LDA run on Zr4GeCdC2 (P-6m2) (remark: doubtful: it includes the strain energy of another functional's geometry) finished: formation energy = -0.75 eV atom⁻¹
PBEsol run on hexagonal SrAg₂Al₃ (No. 191) finished: volume per atom = 19.8 Å³ per atom